Simulation summary

We ran rev-vdW-DF2 on atomic H adsorbed on Al-terminated RuAl(100) precovered with 2.5 (EtCp) per nm² (slab area 1.61 × 10⁻¹⁴ cm² per cell) (remark: the layer rearranges into a higher form than its reference, and a lower one may exist; the search may have missed a lower arrangement of the layer) and found that its shortest interfacial H–Ru bond, adsorbate H to surface Ru is 1.66 Å.